Computed values

compound & space group & theory & mixing energy relative to ScGaO3 and InGaO3 in the R3c structure [meV/atom] \\
\hline
Ga2InScO6 & R3 & DFT (LDA) & 4.712 \\